First-principles data

Compound; Symmetry; Method; Calculated energy band gap [eV]
magnesium cadmium mercury telluride Mg2CdHg2Te5; C2221; CAM-B3LYP; 3.93